DFT results

[HSE06@PBE] tetragonal SnGeO2 (space group P4mm): calculated lowest direct bandgap = 2.488 eV
[DFT-LDA] calcite-type MgCO3: calculated lowest direct bandgap = 5.692 eV
[HSE06@PBE] rhombohedral MgZnSe2 (space group R3m): calculated lowest direct bandgap = 2.476 eV
[PBE0] cubic PbTiO3 (space group Pm-3m), with the lattice vectors of PbHfO3: calculated lowest direct bandgap = 3.571 eV